[PBE+D3] wurtzite CdSe [P6_3mc, no. 186]: hole conductivity effective mass (directional harmonic mean) = 0.187 m_0, Voigt–Reuss–Hill shear modulus = 13.05 GPa, polycrystalline Young's modulus (Hill) = 35.98 GPa, elastic stiffness coefficient c11 = 67.64 GPa, elastic stiffness coefficient c12 = 43.42 GPa; vs lab value: hole mass = 0.6 m_e (density-of-states), shear modulus = 15.3 GPa, Young's modulus = 41 GPa (polycrystal, 298 K), C11 = 74.1 GPa, C12 = 45.2 GPa (hexagonal, point group 6mm, single crystal)
[PBE] MgCdS2 [R-3m], -0.75% biaxial strain in the (0001) plane: hole conductivity effective mass (directional harmonic mean) = 0.747 m_0, strain energy = 1.117 meV per atom, mean in-plane stress (negative in compression) = -1.084 GPa
[PBE] GeI2, two-dimensional crystal: hole conductivity effective mass (directional harmonic mean) = 0.894 m_0
[r2SCAN] CsSb2Se4 [P-1, no. 2], +2% biaxial strain in the (001) plane: hole conductivity effective mass (directional harmonic mean) = 0.632 m_0
[LAK] ordered ZnSi0.75Ge0.25N2 [P1, no. 1] (remark: doubtful): hole conductivity effective mass (directional harmonic mean) = 1.681 m_0
[r2SCAN] Sr3SnSe [P3m1, no. 156]: hole conductivity effective mass (directional harmonic mean) = 0.684 m_0
[LDA] GaAl2PAs2 [Imm2]: hole conductivity effective mass (directional harmonic mean) = 0.227 m_0
[PBE] Bi2FeAlO6 [R3, no. 146] (remark: doubtful): hole conductivity effective mass (directional harmonic mean) = 4.528 m_0
[PBEsol] PbSbS2Br [C2/m]: hole conductivity effective mass (directional harmonic mean) = 0.738 m_0, Voigt–Reuss–Hill shear modulus = 15.73 GPa, polycrystalline Young's modulus (Hill) = 40.59 GPa, ν_VRH = 0.290, polycrystalline P-wave velocity = 3.056 km s⁻¹
[r2SCAN] ordered GaP0.5As0.5 [Pmn2_1, no. 31], +2% biaxial strain in the (001) plane: hole conductivity effective mass (directional harmonic mean) = 0.170 m_0, strain energy = 6.996 meV per atom, mean in-plane stress (negative in compression) = 2.553 GPa
[PBE] Hf3S4Se2 [Cm, no. 8], +1% biaxial strain in the (010) plane: hole conductivity effective mass (directional harmonic mean) = 0.301 m_0
[PBE] cubic Ba2BiTaO6, -1.5% uniaxial strain along [001]: hole conductivity effective mass (directional harmonic mean) = 0.364 m_0, strain energy = 2.858 meV per atom, tension-positive uniaxial stress = -3.639 GPa
[PBEsol] ordered Sc0.5Ga0.5BN2 [P-42m, no. 111]: hole conductivity effective mass (directional harmonic mean) = 1.207 m_0, Voigt–Reuss–Hill shear modulus = 82.05 GPa, polycrystalline Young's modulus (Hill) = 220.5 GPa, elastic stiffness coefficient c11 = 315.2 GPa, elastic stiffness coefficient c12 = 188.2 GPa
[rev-vdW-DF2] PbGeO2 [Cm], at 2 GPa: hole conductivity effective mass (directional harmonic mean) = 2.683 m_0
[PBE] MgCdZnSe3 [P3m1, no. 156]: hole conductivity effective mass (directional harmonic mean) = 0.323 m_0, Voigt–Reuss–Hill shear modulus = 17.93 GPa, polycrystalline Young's modulus (Hill) = 47.82 GPa, elastic stiffness coefficient c11 = 75.66 GPa, elastic stiffness coefficient c12 = 34.96 GPa
[PBEsol] ordered Na0.5Li0.5IO3 [Pc, no. 7]: hole conductivity effective mass (directional harmonic mean) = 1.520 m_0